tetragonal LiMoO2 (space group I41/amd, no. 141)
functional: r2SCAN linear response
paramagnetic Curie temperature θ_p from linear-response theory: -1839 K

cubic Fe3Al2B3O12 (space group Ia-3d, no. 230)
functional: r2SCAN+U
bulk modulus B_0: 248 GPa

monoclinic CsMoO(P2O7) (space group P21/c, no. 14)
functional: r2SCAN+U
remark: the magnetic order is undecided
total magnetic moment per atom: 0.08 Bohr magnetons per atom

rhombohedral IrPt2B2 (space group R-3m, no. 166)
functional: LDA
E_f: -0.18 eV atom⁻¹

cubic NbV2In (space group Fm-3m, no. 225)
functional: r2SCAN
total magnetic moment per atom: 0.00 Bohr magnetons per atom

hexagonal GdLuPb (space group P63/mmc, no. 194)
functional: r2SCAN
maximum local magnetic moment: 7.46 μB
J_s: 1.21 T
modulus of the electron spin polarization P(E_F): 30 %
magnetic energy difference ΔE = E_other − E_FM (lowest-energy other order): 146 meV per magnetic atom

tetragonal Li2CoOSe (space group I4/mmm, no. 139)
functional: r2SCAN
cell volume per atom: 12.2 Å³/atom

monoclinic ZnGe5As2 (space group P2, no. 3)
functional: r2SCAN+rVV10
ρ_calc: 5.34 g/cc
decomposition energy ΔE_d (compound minus competing phases): 16 meV/atom
cohesive energy: 3.61 eV atom⁻¹